First-principles data

* freestanding (101)-oriented tetragonal Hf0.5Zr0.5O2 (P42/nmc) thin film with a thickness of 6 cation layers, indexed on a 3.6 × 3.6 × 5.2 Å cell, Hf/Zr in alternating planes, bare, 1 Ba_Hf + 1 V_O per 45 Å² cell, dopants in the middle layers: PBEsol on r2SCAN+rVV10 geometries (remark: not checked against measurements; includes the doped film's leaving its phase) solution energy (taking up rock-salt BaO and giving off monoclinic HfO2) 0.075 eV per Ba, magnitude of the change on doping in the vacuum-level step 0.34 eV